Calculated properties

1. trigonal Ba2 Co1 O2 Se2 Zn1 [P3m1, trigonal]: HSE06 hybrid DFT (remark: not the ground state) lowest zone-centre optic mode frequency (negative when imaginary) 46.10 1/cm
2. orthorhombic Ba1 Sc1 Zn4 [Pmmm, orthorhombic]: HSE06 hybrid DFT (remark: without LO-TO splitting) highest Γ-point phonon frequency 206 1/cm
3. cubic In4 Mo1 [Im-3m, cubic]: optB86b-vdW+SOC computed E_gap 0.0 eV
4. Hf2Ir [I4/mmm]: r2SCAN+D3(BJ)+SOC formation enthalpy -0.7 eV/atom
5. monoclinic Mo1 N1 W1 [C2/m, monoclinic]: DFT (PBEsol) cell volume per atom 12 Å³/atom
6. monoclinic As1 Bi2 Ge2 Mg2 P1 [C2, monoclinic]: LMBJ computed E_gap 0.5 eV
7. tetragonal Be1 Cd2 S2 Se1 [I-4m2, tetragonal]: r2SCAN meta-GGA elastic modulus C13 57.83 GPa, elastic modulus C33 100.6 GPa, elastic modulus C44 21.93 GPa, νH 0.355, polycrystalline longitudinal sound velocity 4.518 km/s, polycrystalline transverse sound velocity 2.144 km/s
8. AlBN2 [Pm], -1% uniaxial strain along [100]: DFT-LDA (remark: doubtful: it relaxed to a cell whose proportions differ from the given one's by over 8%) uniaxial stress (tension positive) 9.909 GPa